| crystal | space group | system | functional | result |
|---|---|---|---|---|
| Ru7Co | Fm-3m | +0.8% biaxial strain in the (001) plane | LDA | density of states within about 0.2 eV of the Fermi level 1.041 states/eV per atom; energy relative to the unstrained cell 2.810 meV/atom; mean in-plane stress, positive in tension 4.514 GPa |
| monoclinic Ba₂InBiP | P2₁/m | at 0.5 GPa | r²SCAN | density of states within about 0.2 eV of the Fermi level 0.444 states/eV per atom |
| MoHf2Se3Te3 | P3m1 | - | r2SCAN+rVV10 | density of states within about 0.2 eV of the Fermi level 0.265 states/eV per atom |
| tetragonal Zr₅Cu₃ | P4/mmm | +1.5% biaxial strain in the (001) plane | LDA | density of states within about 0.2 eV of the Fermi level 0.885 states/eV per atom |